Simulation summary

According to LDA, SnHfO4 in Cmmm (under biaxial strain of +1% in the (001) plane) (remark: without LO-TO splitting) has a highest zone-center phonon frequency of 758 cm-1.
At the GGA-PBE level, TiHfO4 in P2_1/m (under biaxial strain of -1.2% in the (010) plane) shows a mean electron effective mass of 1.48 m_e.
At the r2SCAN+rVV10 level, O1-NiO2 (under biaxial strain of -0.75% in the (0001) plane) shows an energy relative to the unstrained cell of 1.627 meV/atom and a mean in-plane stress, positive in tension of -3.635 GPa.
At the GGA-PBEsol level, a sheet of W2MoS6 (+4.8% uniaxial strain along a shortest lattice vector, other dimensions held) shows a mean distance to the nearest neighbour of 2.392 Å, a height between the outermost atoms of 3.079 Å, a shortest distance from W to its first shell of neighbours of 2.384 Å and a longest distance from W to its first shell of neighbours of 2.426 Å.
At the PET-OMat-S (machine-learned potential) level, NaH2OCl in Cmcm (at 4.5 GPa) shows a volume of 12 Å³/atom.
At the WC level, Sn2CaPbO6 in P4/mmm shows a mean electron effective mass of 0.22 m_e.
At the GGA-PBEsol level, Zn5Ni4Pt in C2/m (uniaxial [100] strain of +3%) shows a longest distance from Ni to its first shell of neighbours of 2.709 Å and a mean transverse strain of -1.075 %.
According to PBE+D3(BJ), Bi2Sc2AsCl in P3m1 has a volume of 25 Å³/atom.
According to GGA-PBEsol, scheelite ThGeO4 (under biaxial strain of +1.5% in the (001) plane, other dimensions fixed) has a static dielectric constant of 21.
At the GGA-PBEsol level, Ba3SrSi8 in Cmmm shows a volume of 24 Å³/atom.
At the MACE-MPA-0+D3(BJ) (machine-learned potential) level, Hg5Se2Te3 in Cm shows a volume of 33 Å³/atom.
At the PBEsol+U level, Au3CsO2 in P-3m1 (remark: doubtful: it relaxed to a cell whose proportions differ from the given one's by over 8%) shows an elastic constant C13 of 10.25 GPa, an elastic constant C33 of 14.29 GPa, an elastic constant C44 of 5.60 GPa, a Poisson's ratio (Hill average) of 0.319, a longitudinal speed of sound in a polycrystal of 1.739 km/s and a transverse speed of sound in a polycrystal of 0.897 km/s.